Computed values

AgPbAsS3 (P21/c), (001) surface, 10.8 Å film | TM | calculated min. direct gap: 1.774 eV
rhombohedral AgK2Rb3Sb2 (R-3m) | sX-LDA | calculated min. direct gap: 1.087 eV
orthorhombic Sr3AsSb(100) surface (Pmmn), 9.5 Å slab | r²SCAN | calculated min. direct gap: 0.667 eV
orthorhombic MgHN (Ama2) | WC | calculated min. direct gap: 2.573 eV